1. CuZn9S9I (Pmc21, orthorhombic): r2SCAN+rVV10 enthalpy of formation -0.87 eV atom⁻¹
2. Mg3V2O8 (Cmce, orthorhombic): r2SCAN+rVV10 volume 10.9 Å3/atom
3. SrZr2RuSb (P4/nmm, tetragonal): r2SCAN highest magnetic moment on any atom 0.21 Bohr magnetons, magnetisation μ0M 0.00 T, abs((N_↑ − N_↓)/(N_↑ + N_↓)) at EF 0.00 %, FM stabilisation energy against the most favourable competing order -11 meV per magnetic atom
4. Cs4SrHgF8 (P4/mbm, tetragonal): HSE06 calculated smallest direct gap 4.04 eV, calculated SOC-corrected band gap 3.93 eV
5. La4Gd12Al16O47 (Pm, monoclinic): HSE06 calculated SOC-corrected band gap 2.72 eV
6. Sc2TiFe5Co (P-3m1, trigonal): r2SCAN bulk modulus K 130 GPa
7. Na2Nb4O5Cl2 (I4/mmm, tetragonal): r2SCAN enthalpy of formation -2.29 eV atom⁻¹
8. Zr11C10O2 (P-3m1, trigonal): r2SCAN modulus of rigidity (G) 147 GPa, modulus of elasticity in tension 360 GPa
9. BaIrGa4 (Pmma, orthorhombic): r2SCAN bulk modulus K 62 GPa
10. V3WRe5Al (I4/mmm), (107) surface: LDA surface energy σ 3.78 J/m²
11. Ni6SnSb (Pmmn): r2SCAN enthalpy of formation -0.11 eV atom⁻¹
12. WRe2Fe2CoP3 (Pnma, orthorhombic), (021) slab: r2SCAN surface energy σ 2.27 J/m²